Ge2SbGaTe5 (P3m1), +2% biaxial strain in (0001), no Poisson relaxation
functional: rev-vdW-DF2
average distance from each atom to its closest neighbor: 2.954 angstrom
distance from antimony to the closest atom in its first coordination shell: 3.024 angstrom
maximum first-shell bond length around antimony: 3.213 angstrom

Na4TiP2O9 (Cmme), uniaxial ε_[001] = +2%, ε⊥ = 0
functional: DFT-PBEsol
average distance from each atom to its closest neighbor: 1.782 angstrom
distance from phosphorus to the closest atom in its first coordination shell: 1.528 angstrom
maximum first-shell bond length around phosphorus: 1.578 angstrom

PtZnSeTe (P4/mmm), uniaxial ε_[110] = +2.4%, ε⊥ = 0
functional: DFT-r2SCAN
average distance from each atom to its closest neighbor: 2.723 angstrom
distance from zinc to the closest atom in its first coordination shell: 2.723 angstrom
maximum first-shell bond length around zinc: 2.799 angstrom

TaMoS4 (P-6m2), on the lattice of TaMoSe4
functional: rev-vdW-DF2
average distance from each atom to its closest neighbor: 2.480 angstrom
mean bond length between the S site and its 3 nearest neighbours: 2.480 angstrom

YIn4N5 (C2/m), constrained to the YSc4N5 lattice
functional: DFT-r2SCAN
average distance from each atom to its closest neighbor: 2.254 angstrom
mean bond length between the In site and its 6 nearest neighbours: 2.284 angstrom

ZrTiSe4 (P2/m), +1% biaxial strain in the (100) plane, other dimensions held
functional: PBE+D3(BJ)
average distance from each atom to its closest neighbor: 2.594 angstrom
distance from selenium to the closest atom in its first coordination shell: 2.578 angstrom
maximum first-shell bond length around selenium: 2.672 angstrom

Cu2InGaO4 (Pnnm), +2% biaxial strain in the (100) plane, other dimensions held
functional: DFT-PBE
average distance from each atom to its closest neighbor: 1.951 angstrom
distance from copper to the closest atom in its first coordination shell: 1.892 angstrom
maximum first-shell bond length around copper: 1.900 angstrom

K5PS4Cl2 (Amm2), constrained to the Ag5PS4Cl2 lattice
functional: DFT-PBEsol
average distance from each atom to its closest neighbor: 2.384 angstrom
average first-shell bond length around the K site: 2.706 angstrom

LiAsCr4O8 (I-4m2), +1% biaxial strain in (001), no Poisson relaxation
functional: DFT-PBEsol
average distance from each atom to its closest neighbor: 1.986 angstrom
distance from lithium to the closest atom in its first coordination shell: 2.010 angstrom
maximum first-shell bond length around lithium: 2.010 angstrom

Sc2GaAlO6 (R3), on the lattice of Sc2InAlO6
functional: DFT-PBE
average distance from each atom to its closest neighbor: 1.982 angstrom
mean bond length between the Ga site and its 6 nearest neighbours: 2.127 angstrom

wurtzite aluminum nitride (P63mc), shear strain of +0.75% between the [0001] and [1-100] directions
functional: DFT-PBEsol
average distance from each atom to its closest neighbor: 1.890 angstrom
distance from nitrogen to the closest atom in its first coordination shell: 1.890 angstrom
maximum first-shell bond length around nitrogen: 1.904 angstrom

SiGe (P63mc), +3% shear strain between [11-20] and [1-100]
functional: DFT-PBE
average distance from each atom to its closest neighbor: 2.414 angstrom
distance from germanium to the closest atom in its first coordination shell: 2.414 angstrom
maximum first-shell bond length around germanium: 2.458 angstrom

ordered ZnSn0.5Ge0.5O3 (R3), uniaxial ε_[0001] = +2%, ε⊥ = 0
functional: DFT (LDA)
average distance from each atom to its closest neighbor: 1.943 angstrom
distance from oxygen to the closest atom in its first coordination shell: 1.879 angstrom
maximum first-shell bond length around oxygen: 2.338 angstrom

TaW3S4Se4 (P3m1), shear strain of +3.6% between the [1-100] and [11-20] directions
functional: PBE+D3(BJ)
average distance from each atom to its closest neighbor: 2.463 angstrom
distance from tantalum to the closest atom in its first coordination shell: 2.442 angstrom
maximum first-shell bond length around tantalum: 2.470 angstrom

TiN (titanium mononitride) (Fm-3m), constrained to the ZrN lattice
functional: DFT-PBEsol
average distance from each atom to its closest neighbor: 2.277 angstrom
mean bond length between the Ti site and its 6 nearest neighbours: 2.277 angstrom

Rb2VNbO6 (Fm-3m), constrained to the Rb2TaNbO6 lattice
functional: DFT-r2SCAN
average distance from each atom to its closest neighbor: 2.159 angstrom
mean bond length between the V site and its 6 nearest neighbours: 1.972 angstrom

ordered Hf0.5Ti0.5N (P4/mmm), shear strain of +4.5% between the [110] and [001] directions
functional: DFT-PBE
average distance from each atom to its closest neighbor: 2.133 angstrom
distance from nitrogen to the closest atom in its first coordination shell: 2.040 angstrom
maximum first-shell bond length around nitrogen: 2.342 angstrom

ordered Nb0.75Ta0.25O2 (C222), shear strain of +2.25% between the [100] and [001] directions
functional: DFT-PBEsol
average distance from each atom to its closest neighbor: 1.981 angstrom
distance from oxygen to the closest atom in its first coordination shell: 1.954 angstrom
maximum first-shell bond length around oxygen: 2.216 angstrom

SrSnF4 (P21)
functional: DFT-PBE
remark: doubtful
average distance from each atom to its closest neighbor: 2.284 angstrom

ordered W0.875Mo0.125 (P-4m2), uniaxial ε_[001] = +1.6%, ε⊥ = 0
functional: DFT-PBE
average distance from each atom to its closest neighbor: 2.625 angstrom
distance from tungsten to the closest atom in its first coordination shell: 2.542 angstrom
maximum first-shell bond length around tungsten: 3.147 angstrom

Al2InN3 (Cmc21), +3% biaxial strain in the (001) plane, other dimensions held
functional: DFT-PBE
average distance from each atom to its closest neighbor: 1.990 angstrom
distance from nitrogen to the closest atom in its first coordination shell: 1.939 angstrom
maximum first-shell bond length around nitrogen: 1.956 angstrom

C14 SrMg2 (P63/mmc), constrained to the BaMg2 lattice
functional: DFT (LDA)
average distance from each atom to its closest neighbor: 3.349 angstrom
mean bond length between the Sr site and its 16 nearest neighbours: 3.794 angstrom

wurtzite aluminium phosphide (P63mc), constrained to the GaP lattice
functional: DFT-PBE
average distance from each atom to its closest neighbor: 2.380 angstrom
mean bond length between the Al site and its 4 nearest neighbours: 2.383 angstrom

SnSi2O6 (C2), shear strain of +3.6% between the [001] and [010] directions
functional: DFT-PBEsol
average distance from each atom to its closest neighbor: 1.662 angstrom
distance from silicon to the closest atom in its first coordination shell: 1.622 angstrom
maximum first-shell bond length around silicon: 1.640 angstrom